Computed values

## gaseous SiHFBr2, name: dibromofluorosilane
binary-encounter-Bethe (BEB) theory on Hartree-Fock orbitals with an ωB97M-V threshold results
remark: this method missed its lab check
peak electron-impact total ionization cross section (TICS): 11.0 Å²

## reaction Ir(EtCp)(cod)* + O* → Ir(cyclo[CCH2CH2CHCHCH2CH2CH])(EtCp)* + OH* on Ir(111) precovered with 5.0 O per nm², 1.61 nm² cell, cod: 1,5-cyclooctadiene
optB88-vdW//rev-vdW-DF2 results
remark: the same calculation in rev-vdW-DF2 missed its lab check on clean surfaces' barriers; a lower path, on which other bonds change too, may exist; only an estimate, as no saddle converged; the clean surface's cell may differ in width
transition-state energy relative to that on the clean surface, both referenced to the gas phase: 0.09 eV

## bare RuAl(110) surface, C atom (bonded to H and 2 C, and to Ru and Al of the surface) of intact adsorbed CoCp2, coverage 1.00 per nm²
PBEsol ΔSCF on r2SCAN+rVV10 geometries results
remark: not checked against measurements; partly dissociated, with a bond stretched by over 18%; may be in another magnetic state; at best metastable, as a reacted form is lower
shift in C 1s core ionisation energy (binding energy plus adsorbate-free surface work function) relative to carbon attached to 4 H in CH4 gas: -1.82 eV

## aluminum arsenide (AlAs) (F-43m), in compression along [111], other stresses relaxed
r2SCAN results
remark: past the first instability in r2SCAN
separation of the aluminum–arsenic neighbours most extended by the load at 20% applied compressive strain: 2.456 Å
separation of the aluminum–arsenic neighbours most extended by the load at 22% applied compressive strain: 2.462 Å
separation of the aluminum–arsenic neighbours most extended by the load at 23.1% applied compressive strain: 2.468 Å
separation of the aluminum–arsenic neighbours most extended by the load at 24% applied compressive strain: 2.473 Å
separation of the aluminum–arsenic neighbours most extended by the load at 25% applied compressive strain: 2.480 Å
separation of the aluminum–arsenic neighbours most extended by the load at 26% applied compressive strain: 2.488 Å

## Cu2O (Pn-3m), Na on Cu's site next to interstitial H, in its lowest form at each charge
HSE06 results
remark: not checked against measurements
ε(+/0) − E_v: 0.93 eV

## ZnTe (F-43m), P on Te's site next to interstitial H, in its lowest form at each charge
DD-r2SCAN results
remark: not checked against measurements
relaxation volume of the defect with charge 0: -4.3 Å^3
dE_f/dε for biaxial strain in the (001) plane, tension positive, q = 0: 12 meV/%
dE_f/dε for uniaxial stress ∥ [110] (ε > 0 in tension, q = 0, min. over orientations): -3 meV/%
highest slope of formation energy vs. tensile strain among defect orientations, uniaxial stress along [110], charge 0: 15 meV/%

## amorphous In-Ga-Zn-O (In:Ga:Zn = 1:3:6), O atom (bonded to 1 In and 3 Zn; 3.39 Å from the defect) at an O vacancy holding one H (charge +1; as H on metal; the missing O was bonded to 1 Ga and 3 Zn; nearest metals Ga at 1.7 Å, Zn at 2.0 Å, Zn at 2.1 Å, Zn at 2.6 Å and Zn at 3.4 Å)
r2SCAN results
remark: not checked against measurements; a learned potential made the glass; without the cell's charged background, about 0.2 eV higher per unit of positive charge; with the core hole its sign may differ
initial-state O 1s core-level shift (CLS) from the mean O binding energy in the defect-free film: -0.16 eV
initial-state contribution to the O 1s binding energy shift, referenced to the same atom with no defect present: 0.13 eV

## reaction Rh(acac)(cod)* → Rh(cod)* + acac* on Rh(211) precovered with 4.5 Si per nm², 1.78 nm² cell, acac: acetylacetonate, cod: 1,5-cyclooctadiene
harmonic transition-state theory on RPBE//rev-vdW-DF2 results
remark: only an estimate, as no saddle converged; may be too fast, as any rise to the separated fragments isn't counted
log10 of the forward rate coefficient in s⁻¹ at 200 °C: 9.1
log10 of the forward rate coefficient in s⁻¹ at 300 °C: 9.7
log10 of the forward rate coefficient in s⁻¹ at 400 °C: 10.2
log10 of the reactive sticking probability at 300 °C: -8.8

## Al2SiO5-on-GaN heterostructure with (0001) substrate orientation, Ga atom (bonded to 3 N at 1.91 to 1.94 Å and 1 Cl at 2.19 Å; bonded to the added Cl; 1.1 Å into the GaN from the interface at the Ga face (0001) of GaN) at a Ga dangling bond (backed by three N) with added Cl (charge 0; 0.1 Å into the GaN from the interface at the Ga face (0001) of GaN) in a stack
r2SCAN ΔSCF on HSE06 geometries results
remark: atoms' shifts narrowly missed their lab check; one small model of the interface; includes a wider rearrangement of the stack
Ga 2p XPS peak shift towards higher binding energy from the mean peak position inside defect-free GaN: 0.52 eV

## CHOH adsorbed on Mo(110) with a precoverage of 4.5 N(CH3)2 nm⁻², 1.12 nm² cell
optB88-vdW//rev-vdW-DF2 results
remark: the same calculation in rev-vdW-DF2 missed its lab check on clean surfaces
formation energy relative to CH4(g), H2O(g) and H2(g): 1.22 eV

## silicon carbide (SiC) (P6_3mc), Si-site Mg at the Si-core Frank partial dislocation of vacancy character, 4H polytype, Burgers vector 1/4[0001], line along ⟨11-20⟩, fault plane (0001), lowest core structure found, one defect per 12.3 Å of line
r2SCAN results
shortest bond length of Mg at the dislocation core in the 0 charge state: 2.12 Å
Löwdin charge on Mg at the dislocation core in charge state 0: 1.52 e
lowest-energy site to core center distance (q = 0): 2.1 Å
percentage excess in Voronoi volume, in the pristine core, at its preferred site in charge state 0: 13.7 %

## gaseous Hf(NHtBu)(OMe)3, name: (tert-butylamido)trimethoxohafnium
r2SCAN-D4//ωB97X-D3(BJ) results
remark: not checked against measurements; the ion is at best metastable
electron affinity E(optimized neutral) − E(optimized anion): -0.46 eV
vertical detachment energy of the anion: 0.45 eV

## the aqueous cleavage of the Si-As bond of SiF3-AsH2 (a cluster model of arsenic-doped silicon) by F⁻, 3 further explicit waters, etchant at 1 mol/L, associative path
r2SCAN-D4/SMD//B3LYP-D4 results
remark: this method missed its lab check
Gibbs free energy barrier at 25 °C (largest rise from the reactants or any preceding minimum): 41.1 kJ mol⁻¹
log10 of the Eyring rate constant per bond (s⁻¹) at 25 °C and 1 M etchant: 5.6

## wurtzite Zn0.67Mg0.33O with Zr on 2.08% of the cation sites and compensating vacancies on 2.08% of the cation sites, stress-free, one quasi-random Zn30Mg16ZrO48 cell, uniform polarization reversal through the layered hexagonal structure
HSE06 on r2SCAN+rVV10 geometries results
calculated energy band gap (at the transition state): 3.5 eV

## gas-phase oxygen transfer Cu(hfac) + N2O → CuO(hfac) + N2, hfac: hexafluoroacetylacetonate
ωB97X-D3(BJ) results
Cu-O distance (new bond, first product): 1.75 Å
MBO of the newly formed Cu–O bond in product 1: 1.18
Hirshfeld charge q(Cu) in the first product: 0.63 e

## silicon (001)-2x1 passivated with hydrogen except at the sites involved, reaction Sb(CH3)3(g) → Sb(CH3)2* + CH3* (dissociative adsorption) at the two atoms of one dimer (bare Si and bare Si), 2.36 nm² cell
r2SCAN+rVV10 results
Δμ_z per cell at the TS relative to the surface before reaction (z along the outward normal): 0.79 e Å
Hirshfeld charge on the reacting Sb atom in the transition state: 0.48 e
Hirshfeld charge on the reacting C atom in the transition state: -0.17 e
Δμ⊥ of the cell (outward), products adsorbed relative to the surface before the step: 0.34 e Å